RPBE on r2SCAN geometries run on MoN in Pnma, Cu on Mo's site, rich limits set by the pure elements or spontaneous vacancies, ignoring other compounds (remark: not checked against measurements; the perfect host can distort, which makes this less sure) finished: solution energy (Mo-rich, Cu from bulk Cu) = 1.86 eV, solution energy (N-rich, Cu from bulk Cu) = 1.43 eV
PBEsol on rescaled r2SCAN geometries run on Ta2N in P-31m, V_Ta–F complex, F coordinated by 3 Ta and 3 N, vacancy formation energy included, F from HF releasing H2, removed Ta referenced to elemental Ta (remark: not checked against measurements) finished: solution energy (without zero-point energy) = 2.82 eV, solution energy (with zero-point energy from r2SCAN) = 2.78 eV
PBEsol on r2SCAN geometries run on MoSi2 in I4/mmm, substitutional Ag impurity at the Mo site (remark: not checked against measurements; may not be converged with the cell's size) finished: solution energy (against bulk Ag and bulk Mo) = 4.01 eV
RPBE on rescaled r2SCAN geometries run on TiSi2 in Fddd, V_Si–N complex, N coordinated by 1 Si and 3 Ti, vacancy formation energy included, N from NH3 releasing H2, removed Si referenced to elemental Si (remark: not checked against measurements) finished: solution energy (without zero-point energy) = 3.11 eV, solution energy (with zero-point energy from r2SCAN) = 2.69 eV
r2SCAN on r2SCAN+rVV10 geometries run on amorphous Si28B6P4O75 (BPSG, 3 B : 2 P : 14 Si), one triplet O2 molecule, most favorable site in one cell, center to nearest glass atom 3.01 Å before insertion, shortest contact after insertion 3.05 Å for O–O (remark: not checked against measurements; the glass is a bond-switching model; the search can miss sites where the gas takes an electron or reacts) finished: solution energy (from the free gas, negative if bound) = -0.09 eV
r2SCAN+rVV10 on r2SCAN geometries run on an extra Li atom in amorphous Zr2Al2O7, charge +1, Fermi level at mid-gap, mean over cells' lowest sites (remark: not checked against measurements; a learned potential made the glass) finished: solution energy (against bulk Li) = -2.31 eV, solution energy (against a free Li atom) = -3.93 eV
DFT (r2SCAN) run on V2N in P-31m, substitutional Ru impurity at the N site, lowest-energy inequivalent site (remark: not checked against measurements) finished: solution energy (against bulk Ru and N2) = 6.63 eV
r2SCAN on r2SCAN+rVV10 geometries run on hydrogenated amorphous SiCN with 21 atomic percent hydrogen (simulated as Si46N32C26H28), one HF molecule, lowest-energy interstitial site of one cell, centre 2.01 Å from the nearest pristine host atom, shortest contact with the host H···N 1.62 Å (remark: not checked against measurements; the glass is a bond-switching model; for the intact gas, which may also react with the glass) finished: solution energy (from the free gas, negative if bound) = -0.60 eV
r2SCAN on r2SCAN+rVV10 geometries run on methyl-terminated OSG (SiCOH) with Me/Si ≈ 0.67 (Si27C18O45H54 cell), one Kr atom, lowest-energy interstitial site of one cell, centre 2.64 Å from the nearest pristine host atom, shortest contact with the host Kr···H 2.87 Å (remark: not checked against measurements; the glass is a bond-switching model) finished: solution energy (from the free gas, negative if bound) = 0.07 eV
DFT (r2SCAN) run on AlTi2N in P63/mmc, substitutional Si impurity at the Al site (remark: not checked against measurements) finished: solution energy (against bulk Si and bulk Al) = -0.08 eV
PBE0-D3(BJ) on r2SCAN+rVV10 geometries run on amorphous AlN, one H2 molecule, at one cell's lowest site, centred 2.36 Å from the nearest atom of the undisturbed glass, closest contact H to N 2.20 Å (remark: not checked against measurements; a learned potential made the glass; for the intact gas, which may also react with the glass) finished: solution energy (from the free gas, negative if bound) = 0.44 eV
HSE06 on r2SCAN geometries run on amorphous SiOₓ (x = 1.5) containing one interstitial La atom, q = +3, midgap Fermi level, mean over the most stable site in each supercell (remark: not checked against measurements; the glass is a bond-switching model; the glass settled further in some cells) finished: solution energy (against a free La atom) = -1.80 eV
PBEsol on rescaled r2SCAN geometries run on Hf in P63/mmc, interstitial N, most favorable position, N 6-fold coordinated by Hf, with respect to N in gaseous N2 (remark: the same calculation in r2SCAN missed its lab check on heats of solution) finished: solution energy (without zero-point energy) = -4.13 eV, solution energy (with zero-point energy from r2SCAN) = -4.11 eV
rev-vdW-DF2 on r2SCAN+rVV10 geometries run on a-SiOC (9 at.% C, H-free, Si42C10O64 supercell), one Xe atom, lowest-energy interstitial site of one cell, centre 3.55 Å from the nearest pristine host atom, shortest contact with the host Xe···O 3.56 Å (remark: not checked against measurements; the glass is a bond-switching model) finished: solution energy (from the free gas, negative if bound) = -0.43 eV
PBEsol on r2SCAN geometries run on isolated Mo atom dissolved in borosilicate glass (B/Si = 4/15), q = +1, midgap Fermi level, mean over the most stable site in each supercell (remark: not checked against measurements; the glass is a bond-switching model) finished: solution energy (against bulk Mo) = 5.63 eV, solution energy (against a free Mo atom) = -1.48 eV
DD-PBE0 on r2SCAN geometries run on Tl interstitial in a-InGaZnO4, q = +1, midgap Fermi level, mean over the most stable site in each supercell (remark: not checked against measurements; a learned potential made the glass; charge or spin leaves the guest in some cells; an electronic state is unsure) finished: solution energy (against a free Tl atom) = -2.43 eV